{"compound": "copper aluminum disulfide", "space_group": "No. 216", "lab value": "CuAlS2 (chalcopyrite, I-42d): band gap = 3.5 eV (298 K)", "method": "HSE06", "computed band-gap energy [eV]": 0.4}